DFT results

At the DFT-r2SCAN level, a (110)-oriented Ni2MnSc3 surface (P4/mmm) (8.8 Å thick) shows a surface energy of 1.34 J/m².
According to DFT (LDA), TaTi3Ge2Si6 (C222) has a near-Fermi-level density of states (DOS, window half-width ≈ 0.4 eV) of 0.296 states/eV per atom.
According to v2-sregTM, a (101) film of CuGa2Te4 (about 10 Å thick (on the ordered crystal's own axes), with S for the outermost Te) has an E_vac − EF of 5.59 eV.
At the DFT-PBEsol level, Re substituting for W in δ-WN (P-6m2) (1 in 18) shows a substitution energy E_sub of 0.99 eV.
According to DFT-HSE06, a (10-10)-oriented In3PdCa3Ge2 surface (P-62m) (18.9 Å thick) (remark: doubtful) has a near-Fermi-level density of states (DOS, window half-width ≈ 0.2 eV) of 0.341 states/eV per atom.
According to DFT-r2SCAN, a neutral Ca vacancy in CuLaCaSe2Te (Cmcm) (supercell size: 36 atoms) has a mean outward displacement of first-shell atoms from the defect site of 0.043 angstrom and a max. displacement of host atoms of 0.159 angstrom.
At the DFT-r2SCAN level, Ca substituting for Sr in Sr2MgAg3Bi4 (C222) (1 in 6) shows a near-Fermi-level density of states (DOS, window half-width ≈ 0.4 eV) of 0.141 states/eV per atom.
At the DFT (LDA) level, a (101)-oriented SnAu2 surface (I4/mmm) (17.0 Å thick) shows an E_vac − EF of 4.44 eV.
At the DFT-r2SCAN level, an As-for-P substitution in Cu3PSe4 (I-42m) (substituted fraction x = 1/4) shows a substitution energy E_sub of 0.14 eV.
At the DFT-HSE06 level, In7ZrS8 (Cm) (closely spaced dopants) shows a calculated E_LUMO − E_HOMO of 0.000 eV.
According to DFT (LDA), Ca substituting for Mg (site 1 of 5) in Mg12PdIn3 (P4/mmm) (4.17% Ca) has a near-Fermi-level density of states (DOS, window half-width ≈ 0.4 eV) of 0.432 states/eV per atom.
According to vdW-DF-cx, SrAg2GeSi (I4mm) has a near-Fermi-level density of states (DOS, window half-width ≈ 0.4 eV) of 0.318 states/eV per atom.